formula; space group; system; method; result
Ti2TlCBi2; P63/mmc; -; r²SCAN; formation energy -0.43 eV/atom
Cu2GeP2; I-42d; no spin; r²SCAN; volume 16.4 Å³/atom